According to HSE06 on r2SCAN geometries, an O atom (bonded to 1 In, 2 Ga and 1 Zn at 1.89 to 2.27 Å) in a-InGaZnO4 (low density, 5.53 g/cc) (defect-free, quenched sample 5) (remark: such values missed their lab check; a learned potential made the glass) has a ¹⁷O quadrupolar coupling constant C_Q of 3.17 MHz.